DFT results

amorphous Ta2O5, one Ar atom
functional: rev-vdW-DF2 on r2SCAN+rVV10 geometries
remark: not checked against measurements; a learned potential made the glass; in some cells one of the path's saddles is unconfirmed, so the barrier may be too low
permeation energy barrier ΔE_perm (top of the easiest pathway through the glass, with the free gas as zero), median value for 5 cells: 3.38 eV
median migration energy Em of 5 model cells (deepest site to the peak of the lowest-barrier path across the glass): 2.93 eV

GaF₃(011̄2) with one added GaF₃ unit, reaction Ga(CH3)* + 2 F* → GaF2(CH3)(g) at the added Ga atom (originally bonded to 6 F), 2.01 nm² cell
functional: r2SCAN+rVV10
remark: not checked against measurements
energy to desorb the etch product: 3.00 eV

2H-WS2 (P63/mmc) with Ta on 12.5% of the W sites (2.3×10²¹ cm⁻³), bulk layered crystal, periodic array of neutral dopants, at the undoped r2SCAN+rVV10 lattice, no spin-orbit coupling
functional: HSE06 on r2SCAN+rVV10 geometries
remark: not checked against measurements
average energy above the valence band maximum of the Ta d level in the conduction band: 3.22 eV
conduction-band Ta d-level bottom (VBM set to zero): 3.10 eV
high-energy edge of the tantalum d level in the conduction band, measured from the top of the valence band: 3.37 eV
Ta d-level occupancy (level in the CB): 0.0 %
Ta weight (Ta d level in CB): 35 %

first intermediate in the aqueous cleavage of the Si-Si bond of SiH3-SiH3 (a cluster model of silicon) by OH⁻, 3 further explicit waters, etchant at 1 mol/L, associative path; at this point: adduct
functional: ωB97M-V/SMD//B3LYP-D4
Wiberg bond index (WBI) for the Si-Si bond to the departing group: 0.96
IAO net charge q(Si) of the central atom: 0.54 e
IAO partial charge of the leaving silicon atom: 0.31 e
Wiberg index of the Si–O bond just formed: 0.35

amorphous Si3N4 with 4.3 NH2 and 4.3 NH per nm², MoO2Cl2 adsorbed on a full inhibitor layer of benzenethiol (bound by PhSH + NH2* → C6H5S* + NH3; 3.4 per nm²), 1.16 nm² cell
functional: transition-state theory on HSE06-D3(BJ)//r2SCAN+rVV10
remark: not checked against measurements; one patch of a glass that a learned potential made; the slab has a lower form; with estimated vibrations
Arrhenius activation energy of molecular desorption at 400 °C: 0.80 eV
common logarithm of k_des in s⁻¹ for the molecularly adsorbed species leaving intact at 250 °C: 9.9
common logarithm of k_des in s⁻¹ for the molecularly adsorbed species leaving intact at 400 °C: 11.6
common logarithm of k_des in s⁻¹ for the molecularly adsorbed species leaving intact at 550 °C: 12.7

bare Mo(110), surface Mo atom (bonded to 10 Mo, and to 2 C and N of the adsorbate; level with the adsorbate-free surface's top heavy atom) beside intact adsorbed imidazole, coverage 0.89 per nm²
functional: RPBE ΔSCF on r2SCAN+rVV10 geometries
remark: its lab check passed, but had no case like this
binding energy of the Mo 3d5/2 photoemission line (zero at the Fermi level, calibrated using one measured line): 227.66 eV
XPS chemical shift of Mo 3d5/2 from the substrate component: -0.23 eV

N on O's site in amorphous In-Ga-Zn oxide (In:Ga:Zn = 1:1:2), at an O site originally bonded to Ga at 1.86 Å, Ga at 1.88 Å, Zn at 1.99 Å, Fermi level at the conduction band minimum, against ½N2 and ½O2
functional: hybrid DFT (HSE06)
remark: a learned potential made the glass; not checked against measurements, and a related check on crystals missed; one site in one model
formation energy in charge state -1: 3.69 eV

the reaction SiHN(CH3)2* → N(CH3)2* + SiH* on Si-terminated MnP-type RhSi(011) (axes b < a < c)
functional: rev-vdW-DF2
remark: this method missed its lab check; the top lies below the separated reactants or products
transition-state energy relative to the adsorbed reactant: 0.55 eV

gas-phase electron-impact dissociative ionization BFBr₂ + e⁻ → F⁺ + BBr₂ + 2e⁻
functional: PBE0-D3(BJ)//ωB97X-D3(BJ)
remark: not checked against measurements
Eth (thermochemical, 0 K): 24.27 eV

monoclinic HfO₂ [P2₁/c], point defect Auᵢ, net spin 1 μB at charge +2 and 0 μB at charge +1
functional: DFT (r2SCAN)
remark: one charge is never the lowest (negative U)
mass-weighted structural difference ΔQ = (Σ mi ΔR_i²)^½ between charge states +2 and +1: 13.56 amu^½ Å
largest atomic displacement between the +2 and +1 charge states: 0.89 Å

HF₂⁻ attack on Si(OSiH₃)₃–H (molecular model of native silicon oxide) in water with rupture of the Si–H bond, 3 further explicit waters, etchant at 1 mol/L, associative path
functional: ωB97M-V/C-PCM//B3LYP-D4
remark: this method missed its lab check
ΔG(separated reactants → reactant complex) at 25 °C: 40.7 kJ/mol
Gibbs energy of the first transition state relative to the separated reactants (Si-F forms and Si-O forms, 25 °C): 80.2 kJ/mol
G(first intermediate, adduct) − G(separated reactants) at 25 °C: 69.7 kJ/mol
second-intermediate free energy referenced to the free reactants (adduct, 25 °C): 39.0 kJ/mol
Gibbs energy of the third transition state relative to the separated reactants (Si-H breaks and H transfer, 25 °C): 86.3 kJ/mol
Gibbs energy ΔG of the post-reactive complex relative to the reactants at infinite separation (25 °C): -83.3 kJ/mol

α-cristobalite SiO₂(101) slab with 4.9 single Si–OH groups per square nanometer of surface, reaction O-SiH2I* + NH2 → O-SiHI* + NH3 (hydrogen abstraction by a radical; following O-H* + SiH2I2 → O-SiH2I* + HI; the grafted Si is bonded to one O of the surface), 1.63 nm² cell
functional: HSE06-D3(BJ)//r2SCAN+rVV10 with a ωB97M-V cluster correction
remark: not checked against measurements; no other adsorption site was searched
binding energy of the reactant to the surface (negative if bound): -0.58 eV